crystal	system	method	remark	adsorption energy before reaction (negative if bound) [eV]	reaction energy from separated reactants to separated products [eV]	ΔE_rxn from the separated reactants to the separated products, at the most favourable site found [eV]	reaction energy ΔE, separated reactants → adsorbed products (before desorption) [eV]	desorption energy of the volatile product [eV]
hydroxylated α-cristobalite SiO2(101) with 4.9 single silanols per nm²	reaction O-Mn(iPr-amd)* + HCOOH → O-Mn(O2CH)* + HiPr-amd (co-reactant's ligand exchange; following O-H* + Mn(iPr-amd)2 → O-Mn(iPr-amd)* + HiPr-amd; the grafted Mn is bonded to one O and one OH of the surface; iPr-amd = N,N'-diisopropylacetamidinato), periodic surface cell, 1.63 nm²	rev-vdW-DF2//r²SCAN+rVV10	not checked against measurements	-0.60	-0.07	-0.13	-1.63	1.57